## CaAg₂SiS₃Se [P1]
optPBE-vdW results
directional harmonic mean hole mass ⟨1/m_h*⟩⁻¹: 0.424 m₀

## CaH₂CdO₂Cl₂ [P3m1]
DFT-PBEsol results
remark: doubtful
directional harmonic mean hole mass ⟨1/m_h*⟩⁻¹: 1.682 m₀

## YAlOSe2 [P4/nmm]
DFT-r2SCAN results
directional harmonic mean hole mass ⟨1/m_h*⟩⁻¹: 0.478 m₀

## Ba₂AuP [Fm-3m]
DFT (LDA) results
directional harmonic mean hole mass ⟨1/m_h*⟩⁻¹: 0.193 m₀
shear modulus (VRH average): 26.58 GPa
isotropic Young's modulus in the Voigt–Reuss–Hill (VRH) scheme: 67.46 GPa
elastic tensor component C11: 89.15 GPa
elastic tensor component C12: 28.46 GPa

## ordered GeS₀.₄Te₀.₆ [Cm]
TPSS results
directional harmonic mean hole mass ⟨1/m_h*⟩⁻¹: 0.352 m₀

## CdZn4SeTe4 [Imm2]
DFT (LDA) results
directional harmonic mean hole mass ⟨1/m_h*⟩⁻¹: 0.189 m₀
shear modulus (VRH average): 24.27 GPa
isotropic Young's modulus in the Voigt–Reuss–Hill (VRH) scheme: 63.56 GPa
Poisson's ratio (Voigt–Reuss–Hill average): 0.309
polycrystalline longitudinal elastic wave velocity v_l: 3.875 km s⁻¹

## CaMg₃Ta₂N₆ [P1]
DFT-PBEsol results
directional harmonic mean hole mass ⟨1/m_h*⟩⁻¹: 2.038 m₀
shear modulus (VRH average): 44.53 GPa
isotropic Young's modulus in the Voigt–Reuss–Hill (VRH) scheme: 118.2 GPa
Poisson's ratio (Voigt–Reuss–Hill average): 0.328
polycrystalline longitudinal elastic wave velocity v_l: 5.576 km s⁻¹

## MgCdZn₂TeS₃ [Cm]
DFT-r2SCAN results
directional harmonic mean hole mass ⟨1/m_h*⟩⁻¹: 0.419 m₀
highest phonon frequency at q = 0 for the cell used in the calculation: 328.0 1/cm
enthalpy of mixing ΔH_mix from the P-42m end members MgCdZn₂S₄ and MgCdZn₂Te₄: 44.51 meV per atom